Compound; Space group; Method; Result
TiNiCuZn; F-43m; r²SCAN; formation energy -0.28 eV/atom
Au4 Ge3 La2 Sb1; No. 115; r²SCAN; "field gradient Vzz (La) 3.35 ×10²¹ V/m²; field gradient's asymmetry (La) 0.24; quadrupole coupling size (La) 16.7 MHz; highest NQR line (La) 3.56 MHz; field gradient Vzz (Sb) -15.2 ×10²¹ V/m²; field gradient's asymmetry (Sb) 0.00"